First-principles data

## intermediate in the aqueous oxidation of the Si-Si bond of Si(SiH3)2F-SiH3 (a cluster model of silicon) by H2O2 with HF, 3 further explicit waters, etchant at 1 mol/L, its parts already together, multistep oxidation; at this point: adduct
B3LYP-D4/C-PCM results
r(Si–Si_leaving): 2.357 angstrom
Si-O bond length (entering group): 2.121 angstrom
angle between the newly formed bond and the leaving-group bond: 85 degrees

## V_Si near the interface of HfO₂ over SiO₂ on Si₀.₇₅Ge₀.₂₅(001) biaxially strained to Si, interface 4, lower (001) surface of Si₀.₇₅Ge₀.₂₅ adjoining SiO₂: site 7.3 Å within Si₀.₇₅Ge₀.₂₅, bonded to 1 Ge + 3 Si
TASK results
remark: one site in one model; a nearby site is lower; a lower state of another sort isn't counted; includes a wider rearrangement of the stack; the carrier is trapped on other atoms nearby; not converged with the cell's size; the same calculation in HSE06 missed its lab check
Hubbard U of the defect level, U_eff, with q = 0 as the middle charge state: 0.22 eV

## Rh(100): cyclo[CH₂CHCHCHCHCHCHCH]* → cyclo[CCHCH₂CHCHCHCHCH]* + H*
harmonic transition-state theory on rev-vdW-DF2 results
remark: this method missed its lab check on barriers
log10 kf(200 °C) in s⁻¹: 7.5
log10 kf(300 °C) in s⁻¹: 8.5
log10 kf(400 °C) in s⁻¹: 9.2
log₁₀(k_−1/s⁻¹), reverse step, per site with θ = 1 for each reacting adsorbate, T = 300 °C: 8.9

## reaction Sc(MeCp)3(g) + Si2Cl6(g) → ScSi(s) + 1/2 MeCpH(g) + 5/2 cyclo[C(CH2)CHCHCHCH](g) + SiCl4(g) + 2 HCl(g), MeCpH: 1-methylcyclopentadiene
optB88-vdW//rev-vdW-DF2 results
remark: this method missed its lab check, putting depositions too far uphill
electronic energy change of the reaction, ΔE: 6.48 eV
reaction free energy at 200 °C with each gas at 1 bar: 3.28 eV
reaction free energy at 300 °C with each gas at 1 bar: 2.70 eV
reaction free energy at 400 °C with each gas at 1 bar: 2.13 eV

## amorphous indium gallium oxide with an atomic In:Ga ratio of 3:1, O atom (neighbours Ga at 1.81 Å (which has 4 O), Ga at 1.87 Å (5 O), In at 2.20 Å (6 O)), quenched sample no. 5, free of defects, convolved with a 1 eV broadening function, energies calibrated on the observed peak of ZnO
LAK with a full core hole on r2SCAN geometries results
remark: such values missed their lab check; a learned potential made the glass
O K-edge XANES onset energy at σ = 0.25 Mb: 532.10 eV
center of mass of the O K-edge XAS spectrum between 528 and 548 eV: 538.93 eV
position of the 1st of 3 absorption peaks at the O K edge: 534.3 eV
E_peak (O K-edge XAS, 2nd of 3 peaks): 537.5 eV
O K-edge XANES peak position (peak 3 of 3): 541.4 eV

## anatase TiO2 [I41/amd], Mn on Ti's site, net spin 2 μB at charge +1 and 3 μB at charge 0
DD-r2SCAN results
remark: the same atoms are lower as another defect; the spin is unsure; may be a broken-symmetry spin state; such values missed their lab check
ħΩ (charge +1, +1/0 configuration coordinate): 38 meV
reorganisation energy λ for q = 0, starting at the q = +1 equilibrium geometry: 1.37 eV
Huang–Rhys S of the final charge state 0 after a vertical transition at the geometry of charge state +1: 26
ħΩ (charge 0, +1/0 configuration coordinate): 47 meV
free-to-bound emission linewidth at 0 K (electron capture in charge state +1): 0.60 eV

## monolayer of MoS₂ with S replaced by Cl at 1.4 per nm², recoil ejection of MoCl from the surface, MoCl kicked as a unit along the outward surface normal, shared ligands included, bound by 5 Mo-S and 2 Cl-Mo bonds, Mo 1.77 Å below the topmost atom, 1.40 nm² supercell, T = 0 K
RPBE on r2SCAN geometries results
remark: not checked against measurements
unrelaxed binding energy of MoCl (cost of removal as a neutral unit, all atoms fixed): 9.71 eV

## Al(111) (clean surface), O atom (in C4H10AlO; bonded to C and Al, and to Al of the surface) of the adsorbed product of the step AlMe2(OiPr) → AlMe(OiPr)* + Me*, surface coverage 0.91 nm⁻²
PBEsol ΔSCF on r2SCAN+rVV10 geometries results
remark: not checked against measurements; the product may have lower forms
core-level O 1s binding-energy shift (relative to O bonded to C and Al in gaseous AlMe2(OiPr), after adding the adsorbate-free surface's work function): -0.47 eV

## HfO2 [Pca21], Mg on Hf's site next to Mg on Hf's site, in its lowest form at each charge
DD-r2SCAN results
remark: not checked against measurements
defect relaxation volume in charge state -2 at EF = E_VBM: 4.4 Å3
Ω_rel for q = -2 with EF at the conduction-band minimum: 0.8 Å3
dE_f/dε_∥ ((001) biaxial strain, tension positive, charge state -2, EF = E_VBM): 15 meV/%
dE^f/dε under [100] uniaxial tension, charge state -2, EF = EV: 80 meV/%

## diffusion of the pair of substitutional W and a vacancy on Al sites along the Σ5 (310)[001] symmetric tilt grain boundary in CsCl-type IrAl
RPBE results
remark: not checked against measurements
migration energy along [13̄0]: 4.81 eV

## α-aluminum(III) oxide, Ge_Al-Si_Al associate, charge -1, spin 1/2, about C3 symmetry, nucleus: Al with 6 O at 1.87 to 2.07 Å, 2.87 Å from the atom with the most spin
DD-PBE0 on HSE06 geometries results
remark: this charge is never the stable one; the isotropic part lacks core polarization
isotropic hyperfine parameter a for ²⁷Al: 35.5 MHz
²⁷Al anisotropic hyperfine constant b (A∥ = a + 2b): 5.55 MHz

## bare tetragonal SrTiO3(001), TiO2-ended, ordered monolayer of the phosphonic acid C10H6F17O3P (R-PO(OH)2 → RPO3H* + H*, R = 1H,1H,2H,2H-perfluorodecyl, H* on a surface anion), 3.3 molecules per nm², 1 per cell
BEEF-vdW on rev-vdW-DF2 geometries results
remark: this kind of calculation missed its lab check; such changes were mostly too negative
coating-induced vacuum level shift without band bending: 1.04 eV

## amorphous GeS2, one Cl2 molecule, at one cell's bottleneck, centred 1.77 Å from the nearest atom of the undisturbed glass, closest contact Cl to S 3.04 Å
r2SCAN on r2SCAN+rVV10 geometries results
remark: not checked against measurements; a learned potential made the glass; for the intact gas, which may also react with the glass; the gas reacts beyond the saddle; the barrier is only a lower bound for its path
ETS − E_gas for permeation (TS: highest point of the easiest path through the glass, gas: free-gas reference state): 0.88 eV
Ea for diffusion (highest transition state on the easiest route through the glass vs. the most stable site): 0.91 eV

## isolated Zr atom adsorbed at the B-type ledge of Au(111) (triangular microfacet geometry)
r2SCAN+rVV10 results
remark: this method missed its lab check on barriers
Ed on the upper terrace (hop mechanism): 0.086 eV

## hydroxylated hexagonal La₂O₃(0001) with a surface OH concentration of 10.0 × 10¹⁴ cm⁻², surface O atom (bonded to 3 La, and to Ta of the adsorbate; 0.2 Å below the adsorbate-free surface's top heavy atom) beside the adsorbed product of the step O-H* + O-Ta(NMe2)4* → (O)2Ta(NMe2)3* + HNMe2 (earlier: Ta(NMe2)5 binds at O-H and loses NMe2 as HNMe2), surface coverage 0.83 nm⁻²
PBEsol ΔSCF on r2SCAN+rVV10 geometries results
remark: its lab check passed, but had no case like this; one of several forms of this termination; the surface is metastable, as it has a lower form; the substrate's O line converged slowly; the product may have lower forms; a little less sure, as it converged slowly
O 1s core-level shift with respect to the substrate line: 0.41 eV

## 3C-SiC [F-43m], Li on Si's site, charge -1, 2 unpaired electrons, no free-carrier scattering, 1e20 defects/cm³
PBEsol (partly with r2SCAN force constants) + T-matrix and Boltzmann transport results
remark: the same calculation in r2SCAN missed its lab check on dopants that give free carriers; the defect's scattering is probably a little low; leaves out scattering by the defect's spin or reorientation; may not be converged in the phonon mesh; rough, as its electronic state depends on the k-points; sensitive to a small gap between the defect's levels
LTC at 300 K with the defect modelled solely by changes in interatomic force constants: 196 W/m·K

## the aqueous oxidation of the Si-C bond of Si(OSiH3)2(OH)-CH3 (a cluster model of a low-k organosilicate) by H2SO5, 3 further explicit waters, etchant at 1 mol/L, its parts already together, multistep oxidation
B3LYP-D4/C-PCM results
remark: this method missed its lab check; B3LYP-D4 and ωB97M-V disagree, so the saddle may be misplaced
free energy difference at 25 °C between the two points that fix the ωB97M-V barrier (upper minus lower): 136.5 kJ mol⁻¹

## amorphous In-Ga-Zn oxide (In:Ga:Zn = 2:1:3), O atom (bonded to 3 In; 2.67 Å from the defect) at interstitial H (charge -1; as H on metal; nearest metals In at 1.9 Å, In at 2.0 Å, In at 3.0 Å, Zn at 3.5 Å and Zn at 3.6 Å)
r2SCAN results
remark: such values missed their lab check; a learned potential made the glass; usually not the lowest form at this charge; includes a lasting rearrangement of the glass
¹⁷O quadrupole coupling constant (C_Q): 5.30 MHz
EFG tensor asymmetry: 0.20

## reconstructed amorphous SiO₂ with free OH, plus 0.7 HCl per nm², recoil ejection of Cl from the surface, PKA: Cl with 1 Cl–Si bond to the surface, depth from topmost atom: 0.33 Å, direction: outward normal, cell: 1.45 nm², temperature: 0 K
RPBE on r2SCAN geometries results
remark: not checked against measurements; a learned potential made the glass
ΔE for removal of neutral Cl to infinity (all atoms frozen): 4.74 eV

## zinc telluride (ZnTe), Bi_Te center
HSE06 results
remark: not checked against measurements
zero-phonon line (ZPL) for electron capture at q = 0: 1.76 eV
Franck-Condon shift dFC for capture of an electron by a center of charge 0: 0.30 eV
average vibrational quantum for electron capture by a centre of charge 0: 20 meV
Huang–Rhys factor (lower bound) for electron capture in the 0 charge state: 14.7
configuration-coordinate crossing-point barrier for electron capture by the 0 charge state: 1.77 eV
PL band maximum ħω_max for radiative capture of a CBM electron in charge state 0: 1.46 eV

## slab of Ge(110) whose top-layer atoms are each capped with one H, etch step (*Ge)(*GeH)GeCl2 + HCl(g) → (*Ge)GeCl3 + *GeH2 (HCl breaking the Ge-Ge chain bond; once the site has reacted with 1 HCl), 1.36 nm² supercell
HSE06-D3(BJ)//r2SCAN+rVV10 with a ωB97M-V cluster correction results
remark: r2SCAN+rVV10 missed its lab check on barriers; a higher saddle may lie on the way; other bonds change too; the saddle covers only a later part of the step; the saddle covers only part of the step
backward barrier: 1.33 eV

## a single Ga adatom on TiN(111), with a full layer of NH in the places of the next N
transition-state theory on RPBE results
remark: the same calculation in r2SCAN+rVV10 missed its lab check on barriers; an idealized termination; the prefactor is assumed, and may be tenfold off
Γ_hop per path in the easiest direction at 25 °C: 2.6e+07 s⁻¹
Γ_hop per path in the easiest direction at 100 °C: 3.9e+08 s⁻¹
Γ_hop per path in the easiest direction at 250 °C: 9.4e+09 s⁻¹
Γ_hop per path in the easiest direction at 400 °C: 5.8e+10 s⁻¹

## single Cl atom adsorbed on Mo(211)
transition-state theory on PBEsol with r2SCAN+rVV10's prefactor results
remark: the same calculation in r2SCAN+rVV10 missed its lab check on barriers
hopping rate per path in the second easiest direction at 25 °C: 140 s⁻¹
hopping rate per path in the second easiest direction at 100 °C: 19000 s⁻¹
hopping rate per path in the second easiest direction at 250 °C: 5e+06 s⁻¹
hopping rate per path in the second easiest direction at 400 °C: 1.1e+08 s⁻¹

## elemental silicon (Si), Au_Si-Liᵢ associate, total spin moment of 3 μB in the +1 charge state and 2 μB in the 0 charge state
HSE06 results
remark: the spin is unsure; such energies were too low in their lab check
Eem for electron capture at q = +1 (vertical, if radiative): 0.79 eV
Franck-Condon photoionization energy for electron release from charge 0: 0.99 eV
vertical luminescence energy for valence-band hole capture, initial defect charge 0: 0.15 eV
optical ionization energy (vertical) for hole detrapping from charge +1: 0.35 eV

## rhombohedral BaTiO3 [R3m], Pb on Ba's site
r2SCAN with HSE06 band edges results
remark: a further charge may be stable
most positive stable charge state: 2 e
lowest thermodynamically stable charge state: 0.00 e

## aluminium nitride (AlN), Mn_Al center, charge -1, spin 5/2, about C3v symmetry, nucleus: Al with 4 N at 1.89 Å, 4.99 Å from the atom with the most spin
DD-PBE0 on HSE06 geometries results
²⁷Al quadrupolar coupling constant: 0.63 MHz
spin density integrated over the atom's Voronoi cell: 0.003 electrons

## InN:Te (P6₃mc) with [Te] = 8.9×10²⁰ cm⁻³ (2.78% of N sites), neutral dopants arranged periodically, fixed undoped r2SCAN cell, without spin-orbit interaction
HSE06 on r2SCAN geometries results
remark: this method missed its lab check
computed change in the gap between the host-like VBM and CBM on doping: -0.097 eV

## amorphous gallium zinc oxide with an atomic Ga:Zn ratio of 1:5, O atom (bonded to 4 Zn; 3.72 Å from the defect) at an O vacancy holding two H (charge 0; as two H on metals; the missing O was bonded to 4 Zn; nearest metals Zn at 2.0 Å, Zn at 2.1 Å, Zn at 2.4 Å, Zn at 2.8 Å and Zn at 2.9 Å)
LAK on r2SCAN geometries results
remark: such values missed their lab check; a learned potential made the glass; includes a lasting rearrangement of the glass
¹⁷O quadrupole coupling constant (C_Q): -2.22 MHz

## additional rhodium atom in the amorphous Zn₂SiO₄ matrix, charge q = +3, EF − E_VBM = Eg/2, mean of the per-cell minimum-energy sites
HSE06 on r2SCAN geometries results
remark: not checked against measurements; a learned potential made the glass
solution energy with a gas-phase Rh atom as reference: -3.21 eV

## h-BN-like ZnO with 8.33% Ca substitution on the cation sublattice, layers constrained to be planar, wz (0001) in-plane lattice, ε∥ = 0%, 1 SQS, Zn₄₄Ca₄O₄₈
r2SCAN results
remark: not checked against measurements
unit-cell parameter a: 3.281 angstrom
c-axis lattice constant: 4.912 angstrom

## aqueous conversion of [Ca(C2O4)(OH)(H2O)6]⁻ (distorted dodecahedral, singlet, ligand bound by 1 carboxyl O) to [Ca(C2O4)(OH)(H2O)4]⁻ (capped trigonal prismatic, singlet, ligand bound by 2 carboxyl O), balanced by liquid water; ligand, in any protonation state: oxalate
LC-ωPBE-D3(BJ)/SMD//B3LYP-D4 with no outer waters results
remark: not checked against measurements
standard Gibbs free energy change at 25 °C: -31.5 kJ mol⁻¹

## rock salt AlN with P on 4.17% of the anion sites, Al₄₈P₂N₄₆ supercell, cell shape and volume relaxed to zero stress
r2SCAN results
remark: not checked against measurements
unit-cell parameter a: 4.093 angstrom